Ga(C2H5)3 + SiH3N(CH3)2 → Ga(N(CH3)2)(C2H5)2 + SiH3CH2CH3 (ligand exchange, gas phase)
functional: ωB97M-V//ωB97X-D3(BJ)
remark: not checked against measurements
activation enthalpy ΔH‡ at 298 K for the singlet pathway from isolated reactants: 48.0 kJ mol⁻¹

conversion of [TeO(C2H4NO2)(OH)4]⁻ by C2H5NO2 into [TeO2(C2H4NO2)2(OH)]⁻ plus 2 H2O in aqueous solution, ligand, in any protonation state: glycinate
functional: r²SCAN-D4/SMD//B3LYP-D4 with 12 explicit outer waters
remark: not checked against measurements, and ωB97M-V/SMD's mean absolute error on binding constants is 2.5 log units
log_10 K (25 °C): -5.9